| formula | space group | measured | method | remark | result |
|---|---|---|---|---|---|
| In2CoTe4 | Cm, no. 8 | - | r2SCAN | the magnetic order is undecided | maximum atomic magnetic moment μ_max 2.33 Bohr magnetons; magnetization 0.05 T; energy advantage of parallel spin alignment over the best alternative arrangement -108 meV per magnetic atom |
| Ti2Hf | P6/mmm, no. 191 | - | r2SCAN | - | maximum atomic magnetic moment μ_max 0.71 Bohr magnetons; magnetization 0.00 T; absolute value of the spin polarization at EF 0.00 %; energy advantage of parallel spin alignment over the best alternative arrangement -15 meV per magnetic atom |
| SrSc3As3 | C2/m | - | r2SCAN | the magnetic order is undecided | maximum atomic magnetic moment μ_max 0.12 Bohr magnetons; magnetization 0.01 T; absolute value of the spin polarization at EF 13 %; energy advantage of parallel spin alignment over the best alternative arrangement 3 meV per magnetic atom |
| Al2FeCa | Cmcm, no. 63 | - | r2SCAN | - | maximum atomic magnetic moment μ_max 2.35 Bohr magnetons; magnetization 0.32 T; absolute value of the spin polarization at EF 16 %; energy advantage of parallel spin alignment over the best alternative arrangement 5 meV per magnetic atom |
| Fe3MnZn4O8 | P1, no. 1 | - | r2SCAN+U | the magnetic order is undecided | maximum atomic magnetic moment μ_max 3.98 Bohr magnetons; magnetization 0.00 T; energy advantage of parallel spin alignment over the best alternative arrangement -92 meV per magnetic atom |
| Mn8Ta3Ti | P3m1, no. 156 | - | r2SCAN | the magnetic order is undecided | maximum atomic magnetic moment μ_max 2.78 Bohr magnetons; magnetization 0.35 T; absolute value of the spin polarization at EF 14 % |
| Ir5NiCo4 | P2/m, no. 10 | - | r2SCAN | - | maximum atomic magnetic moment μ_max 2.06 Bohr magnetons; magnetization 0.91 T; absolute value of the spin polarization at EF 16 %; energy advantage of parallel spin alignment over the best alternative arrangement 6.4 meV per magnetic atom |
| CuCF6 | P21, no. 4 | - | r2SCAN+rVV10 | - | maximum atomic magnetic moment μ_max 0.74 Bohr magnetons; magnetization 0.00 T; energy advantage of parallel spin alignment over the best alternative arrangement -29 meV per magnetic atom |
| Mn3IrCu8Te2 | R-3m | - | r2SCAN | the magnetic order is undecided | maximum atomic magnetic moment μ_max 3.79 Bohr magnetons; magnetization 0.17 T; absolute value of the spin polarization at EF 55 %; energy advantage of parallel spin alignment over the best alternative arrangement -224 meV per magnetic atom |
| Ta3Fe5O15 | C2/c, no. 15 | - | r2SCAN | - | maximum atomic magnetic moment μ_max 3.59 Bohr magnetons; magnetization 0.00 T; energy advantage of parallel spin alignment over the best alternative arrangement -337 meV per magnetic atom |
| ReCr3O8 | P-3m1, no. 164 | - | r2SCAN | the magnetic order is undecided | maximum atomic magnetic moment μ_max 2.16 Bohr magnetons; magnetization 0.00 T; energy advantage of parallel spin alignment over the best alternative arrangement -33 meV per magnetic atom |
| Cu6Mn5Ti13O4 | R-3m, no. 166 | - | r2SCAN | - | maximum atomic magnetic moment μ_max 3.19 Bohr magnetons; magnetization 0.08 T; absolute value of the spin polarization at EF 0.00 %; energy advantage of parallel spin alignment over the best alternative arrangement -71 meV per magnetic atom |
| CrV8Hf3 | P3m1, no. 156 | - | r2SCAN | the magnetic order is undecided | maximum atomic magnetic moment μ_max 3.18 Bohr magnetons; magnetization 0.00 T; absolute value of the spin polarization at EF 0.00 % |
| Nb3AlO6 | R-3, no. 148 | - | r2SCAN | - | maximum atomic magnetic moment μ_max 0.09 Bohr magnetons; magnetization 0.00 T |
| HfCuO3 | P21, no. 4 | - | r2SCAN | - | maximum atomic magnetic moment μ_max 0.61 Bohr magnetons; magnetization 0.00 T; energy advantage of parallel spin alignment over the best alternative arrangement -66 meV per magnetic atom |
| CoAu2Mo2Te5 | P21/m | - | r2SCAN+rVV10 | - | maximum atomic magnetic moment μ_max 2.12 Bohr magnetons; magnetization 0.05 T; absolute value of the spin polarization at EF 21 %; energy advantage of parallel spin alignment over the best alternative arrangement 67 meV per magnetic atom |
| CoMgCuO3 | P21/c, no. 14 | - | r2SCAN+U | the magnetic order is undecided | maximum atomic magnetic moment μ_max 2.50 Bohr magnetons; magnetization 0.40 T; energy advantage of parallel spin alignment over the best alternative arrangement -88 meV per magnetic atom |
| V2FeO5 | P-1, no. 2 | - | r2SCAN+U | - | maximum atomic magnetic moment μ_max 3.45 Bohr magnetons; magnetization 0.24 T; energy advantage of parallel spin alignment over the best alternative arrangement -14.2 meV per magnetic atom |
| Ba3V4Ag3 | Pmma | - | r2SCAN | - | maximum atomic magnetic moment μ_max 1.93 Bohr magnetons; magnetization 0.00 T; absolute value of the spin polarization at EF 0.00 %; energy advantage of parallel spin alignment over the best alternative arrangement -88 meV per magnetic atom |
| Ni2Gd2O5 | P4/mmm, no. 123 | - | r2SCAN+U | - | maximum atomic magnetic moment μ_max 6.96 Bohr magnetons; magnetization 0.00 T; energy advantage of parallel spin alignment over the best alternative arrangement -92 meV per magnetic atom |
| WTi2CoN5 | Cm, no. 8 | - | HSE06 | - | maximum atomic magnetic moment μ_max 2.11 Bohr magnetons; magnetization 0.00 T; energy advantage of parallel spin alignment over the best alternative arrangement -49 meV per magnetic atom |
| Y4B | Pmmn, no. 59 | - | r2SCAN | the magnetic order is undecided | maximum atomic magnetic moment μ_max 0.40 Bohr magnetons; magnetization 0.17 T; absolute value of the spin polarization at EF 0.00 %; energy advantage of parallel spin alignment over the best alternative arrangement 0.0 meV per magnetic atom |
| La3BaO3 | P4/nmm, no. 129 | - | r2SCAN | the magnetic order is undecided | maximum atomic magnetic moment μ_max 0.18 Bohr magnetons; magnetization 0.01 T; absolute value of the spin polarization at EF 4 % |
| Mn3SiSe5 | C222, no. 21 | - | r2SCAN+rVV10 | - | maximum atomic magnetic moment μ_max 4.25 Bohr magnetons; magnetization 0.00 T; energy advantage of parallel spin alignment over the best alternative arrangement -116 meV per magnetic atom |
| ZnCdMn2 | Fm-3m, no. 225 | - | r2SCAN | - | maximum atomic magnetic moment μ_max 4.04 Bohr magnetons; magnetization 0.00 T; absolute value of the spin polarization at EF 0.00 %; energy advantage of parallel spin alignment over the best alternative arrangement -8 meV per magnetic atom |
| BiNbSb2Te6 | P1 | - | r2SCAN+rVV10 | the magnetic order is undecided | maximum atomic magnetic moment μ_max 0.63 Bohr magnetons; magnetization 0.02 T; absolute value of the spin polarization at EF 36 %; energy advantage of parallel spin alignment over the best alternative arrangement 3 meV per magnetic atom |
| Ru3FeMg6 | R32, no. 155 | - | r2SCAN | - | maximum atomic magnetic moment μ_max 2.81 Bohr magnetons; magnetization 0.00 T; absolute value of the spin polarization at EF 0.00 %; energy advantage of parallel spin alignment over the best alternative arrangement -32 meV per magnetic atom |
| CuGaO5As | Pnma, no. 62 | - | r2SCAN+U | - | maximum atomic magnetic moment μ_max 0.72 Bohr magnetons; magnetization 0.00 T; energy advantage of parallel spin alignment over the best alternative arrangement -1.7 meV per magnetic atom |
| MgRu2O6 | Pbcn | - | r2SCAN+rVV10 | - | maximum atomic magnetic moment μ_max 1.24 Bohr magnetons; magnetization 0.00 T; energy advantage of parallel spin alignment over the best alternative arrangement -138 meV per magnetic atom |
| CdTiRbAs2 | P4222, no. 93 | - | r2SCAN | the magnetic order is undecided | maximum atomic magnetic moment μ_max 0.81 Bohr magnetons; magnetization 0.08 T; absolute value of the spin polarization at EF 100 %; energy advantage of parallel spin alignment over the best alternative arrangement 0.0 meV per magnetic atom |
| AgCaO2 | C2/m, no. 12 | - | r2SCAN | - | maximum atomic magnetic moment μ_max 0.41 Bohr magnetons; magnetization 0.00 T; energy advantage of parallel spin alignment over the best alternative arrangement -13 meV per magnetic atom |
| half-Heusler NiFeSb | - | saturation moment per atom = 0.787 μB (C1_b half-Heusler) | r2SCAN | - | maximum atomic magnetic moment μ_max 3.30 Bohr magnetons; magnetization 0.00 T; absolute value of the spin polarization at EF 0.00 %; energy advantage of parallel spin alignment over the best alternative arrangement -109 meV per magnetic atom |